famatinite Cu3SbS4, +2% [100] uniaxial strain, lateral dimensions fixed by SevenNet-l3i5 (machine-learned potential) -> strain energy 2.019 meV/atom, tension-positive uniaxial stress 1.621 GPa